Calculated properties

GdH2Cl (R-3m) by Boltzmann equation in r2SCAN+rVV10 (remark: without scattering by spins) → direction-averaged lattice thermal conductivity κL at 300 K from dispersion-corrected r2SCAN 13.8 W m⁻¹ K⁻¹
ordered Mg0.5Cd0.5Se (Pna2_1), temperature: 300 by Boltzmann equation in r2SCAN+rVV10 → direction-averaged lattice thermal conductivity κL at 300 K from dispersion-corrected r2SCAN 4.25 W m⁻¹ K⁻¹, worst-direction phonon thermal conductivity kph at 300 K (Boltzmann transport, r2SCAN) 3.91 W m⁻¹ K⁻¹, lattice thermal conductivity anisotropy ratio κ_max/κ_min at 300 K (BTE, r2SCAN) 1.21, mean relative phonon linewidth at 300 K (BTE, r2SCAN) 1.22 %, fractional contribution of intermode tunnelling to κph at T = 300 K from the phonon Boltzmann equation in r2SCAN 2.34 %
Pr3GaTe2 (C2/m), temperature: 300 by Boltzmann equation in r2SCAN+rVV10 (remark: without scattering by electrons; metallic, and in good metals electrons carry most of the heat; the lattice part leaves out scattering by electrons, so may be too high) → direction-averaged lattice thermal conductivity κL at 300 K from dispersion-corrected r2SCAN 12.2 W m⁻¹ K⁻¹, worst-direction phonon thermal conductivity kph at 300 K (Boltzmann transport, r2SCAN) 11.15 W m⁻¹ K⁻¹, lattice thermal conductivity anisotropy ratio κ_max/κ_min at 300 K (BTE, r2SCAN) 1.19
DyICl2 (Cmcm), temperature: 300 by Boltzmann equation in r2SCAN+rVV10 → direction-averaged lattice thermal conductivity κL at 300 K from dispersion-corrected r2SCAN 2 W m⁻¹ K⁻¹, worst-direction phonon thermal conductivity kph at 300 K (Boltzmann transport, r2SCAN) 0.67 W m⁻¹ K⁻¹, lattice thermal conductivity anisotropy ratio κ_max/κ_min at 300 K (BTE, r2SCAN) 5.49, mean relative phonon linewidth at 300 K (BTE, r2SCAN) 2.97 %, fractional contribution of intermode tunnelling to κph at T = 300 K from the phonon Boltzmann equation in r2SCAN 4.32 %